Simulation summary

formula & case & method & remark & smallest bonded Ru–C distance [angstrom] & longest Ru–C bond [angstrom] & shortest Ru–W bond length to the surface [angstrom] & distance from Ru to the farthest surface W atom bonded to it [angstrom] & vertical distance above the highest heavy atom of the adsorbate-free surface [angstrom] \\
\hline
clean (110) surface of tungsten & Ru atom (bonded to 6 C, and to 4 W of the surface) of intact adsorbed RuCp2, coverage 0.88 per nm² & r2SCAN+rVV10 & partly dissociated, with a bond stretched by over 18% & 2.22 & 2.41 & 2.49 & 2.92 & 2.0 \\